1. Bi1 Br1 Ca1 S2 (space group C2/m): r2SCAN+D3(BJ) min. optical phonon freq. at Γ (imag. as negative) 31.89 cm-1, lattice thermal conductivity (κ$_{xx}$ + κ$_{yy}$ + κ$_{zz}$)/3 at 300 K 1.843 W m⁻¹ K⁻¹, average lattice thermal conductivity of the isotopically pure crystal at 300 K 1.851 W m⁻¹ K⁻¹